Computed values

1. CsCl-type RhGa: r²SCAN, harmonic frequency of the lowest-lying optic mode at the Brillouin-zone centre (r²SCAN, imaginary taken as negative) 190 cm-1, max. phonon frequency at q = 0 (r2SCAN, without NAC) 190 cm-1, lowest wavenumber of the cell-doubling phonons calculated with r2SCAN (negative if imaginary) 99 cm-1, most negative vibrational frequency with the r2SCAN meta-GGA (0 if all frequencies are real) 0 cm-1, highest lattice vibrational frequency from the r2SCAN meta-GGA 242 cm-1, average phonon frequency (r2SCAN) 161 cm-1
2. Ba2Ge (Fm-3m): DFT-PBE ρ 4.46 g/cc, energy above the convex hull of competing phases 46 meV per atom, cohesive energy 2.97 eV atom⁻¹, DOS at the Fermi level 0.22 per eV per atom
3. MnPdGa4 (P4/nbm): DFT-r2SCAN magnetic moment per atom 0.00 Bohr magnetons per atom
4. Gd2MgGa2 (P4/mbm): DFT-r2SCAN largest site-resolved magnetic moment 7.21 μB, saturation magnetisation μ_0M_s 0.00 T, spin polarization ratio at the Fermi energy (absolute value) 0.0 %, FM stabilisation energy against the most favourable competing order -28 meV per magnetic atom